Simulation summary

## wurtzite AlN, arsenic-for-aluminum substitution, charge state -2, off-center As, free-carrier scattering neglected, defect concentration 1×10²⁰ cm⁻³, directionally averaged
r2SCAN + T-matrix and Boltzmann transport results
remark: this method missed its lab check on dopants that give free carriers; the defect's scattering is probably a little low
lattice thermal conductivity reduction at 300 K: 73 %
defect-induced thermal resistivity at 300 K: 7.9 m K/kW

## amorphous Si₄₀C₄₄H₆₀ (SiC:H, [H] = 42 at.%), reaction Si-C + HF → Si-F + H-C of one molecule with one Si-C bond, at a representative 1.89 Å Si–C bond, with the attacked Si coordinated by 4 C, and the leaving C by 2 H and 2 Si at 105°, 107° and 115° to that bond
PBE0-D3(BJ) on r2SCAN+rVV10 geometries results
remark: the same calculation in r2SCAN+rVV10 missed its lab check on reaction energies; the glass is a bond-switching model
overall reaction energy from the free gas molecule and guest-free glass to the product (negative if downhill): 0.28 eV